DFT results

r2SCAN+rVV10 run on Na(HF)2F·H2O in C2/m finished: net magnetic moment = 0.00 μB/atom
r2SCAN run on MnTi4N5 in R-3m finished: computed band gap = 0.00 eV
r2SCAN run on Mo3Mn3C in Fd-3m finished: net magnetic moment = 0.41 μB/atom
HSE06 run on K2Mg(CO3)2 in R-3m finished: computed least direct gap = 6.24 eV, density = 2.74 g/cm³, energy above competing phases = -5 meV/atom; vs experiment: density = 2.671 g/cm³ (single crystal)
r2SCAN run on YFe4Co in P-6m2 finished: formation energy = -0.06 eV/atom
r2SCAN+rVV10 run on YFeO3 in Pnma finished: net magnetic moment = 0.00 μB/atom
PBE0 run on LuBrF2 in P-3m1 finished: volume = 18.5 Å³/atom
r2SCAN+U run on Mn2HF3 in Amm2 finished: computed least direct gap = 3.43 eV
r2SCAN run on HgFeS2 in I-42d finished: largest atomic moment = 3.20 μB, magnetisation = 0.00 T, size of the spin polarisation at Fermi level = 0.0 %, lead of parallel spins over the best other order = -101 meV per magnetic atom
r2SCAN+rVV10 run on SnSb2Te4 in R3m finished: formation energy = -0.17 eV/atom; vs experiment: SnSb2Te4 (R-3m): formation enthalpy = -143.6 kJ/mol (298 K, EMF measurements)
r2SCAN run on Pt6Ag2B in Fm-3m finished: formation energy = -0.13 eV/atom
G0W0 with spin-orbit coupling run on LiSr3SbO6 in R-3c finished: computed band gap = 5.86 eV
r2SCAN run on Fe5Co2P in Cmcm finished: volume = 11.6 Å³/atom
r2SCAN+rVV10 run on TlBi2O4Br in Pba2 finished: volume = 17.9 Å³/atom
r2SCAN run on Na4Cu2Hg5S8 in C2/m finished: density = 5.58 g/cm³, energy above competing phases = 60 meV/atom, cohesive energy = 2.56 eV/atom
r2SCAN run on ThMn2Al3 in P6/mmm finished: volume = 18.1 Å³/atom
HSE06 run on Sr3CuRu2O9 in C2/c finished: formation energy = -1.82 eV/atom
PBE run on KClO4 in P6222 finished: density = 1.81 g/cm³, energy above competing phases = 39 meV/atom, cohesive energy = 3.09 eV/atom; vs experiment: KClO4 (rhombic, Pnma): density = 2.52 g/cm³ (283 K)
DD-r2SCANH with spin-orbit coupling run on BaMgSnS4 in Ama2 finished: computed band gap = 4.47 eV
r2SCAN run on LaRh3Ga2 in P6/mmm finished: shear modulus = 76 GPa, Young's modulus = 196 GPa
r2SCAN run on Mo2MnB3 in Cmcm finished: net magnetic moment = 0.42 μB/atom
r2SCAN+U run on Ba2NdFeO5 in P21/c finished: mass that the first step gives off as O2 = 1.3 %
r2SCAN+U run on Fe2V4O13 in C2/m finished: computed band gap = 2.64 eV
r2SCAN run on K4P2O7 in Cm finished: net magnetic moment = 0.00 μB/atom
r2SCAN run on LiIrS2 in P-3m1 finished: net magnetic moment = 0.00 μB/atom
r2SCAN+U run on RbMnZrF6 in F-43m finished: volume = 17.0 Å³/atom
a study of an altermagnet's splitting in HSE06 (with r2SCAN+U's k-mesh correction) run on FeAlO3 in R3c finished: mean altermagnetic splitting in HSE06 = 0.045 eV
r2SCAN run on Bi2O2(SeO3) in Cmc21 finished: computed least direct gap = 3.55 eV
r2SCAN run on Li3ZnGe in R3m finished: density = 3.64 g/cm³, energy above competing phases = 42 meV/atom, cohesive energy = 2.33 eV/atom, states at Fermi level = 0.19 per eV per atom
r2SCAN run on Zr8H9 in F-43m finished: density = 5.68 g/cm³, energy above competing phases = 75 meV/atom, cohesive energy = 4.35 eV/atom, states at Fermi level = 0.60 per eV per atom
PBE run on Er2MgTe4 in Fd-3m finished: volume = 35.0 Å³/atom
HSE06+D3 run on pyrargyrite Ag3SbS3 finished: formation energy = -0.18 eV/atom; vs experiment: formation enthalpy = -141 kJ/mol (298 K, EMF)